| formula | space group | case | functional | result |
|---|---|---|---|---|
| monoclinic TiW | P2_1/m, No. 11 | +1.5% biaxial (001) strain at constant perpendicular cell length | PET-MAD-S 1.6 (machine-learned potential) | lowest zone-center optical phonon frequency (negative if imaginary) 127.6 cm⁻¹ |
| trigonal LuCoTeSe | P3m1, No. 156 | - | DFT (LDA) | volume per atom 18.9 Å^3/atom |
| SbB7N8 | P-6m2 | - | r²SCAN+D3(BJ) | mass density 3.050 g/cc; average nearest-neighbor distance 1.602 Å; lattice constant a 2.774 Å; unit-cell parameter c 25.28 Å; avg. NN distance at the Sb site (3 neighbors) 1.601 Å |
| GeBiSbTe4 | - | freestanding sheet, uniaxially strained by +3% along a shortest lattice vector | DFT-PBE | strain-induced change in total energy 4.796 meV per atom; uniaxial membrane stress (negative in compression) 2.267 N/m |